{"compound": "NiAs-type barium monoxide", "space_group": "P63/mmc", "system": "Sc-on-Ba substitution (Sc_Ba), sublattice concentration 1/18", "method": "r2SCAN", "a [angstrom]": 3.764, "lattice parameter c [angstrom]": 6.591, "average nearest-neighbor distance at the 6-coordinate dopant site [angstrom]": 2.477, "change in cell volume per atom [%]": -0.904}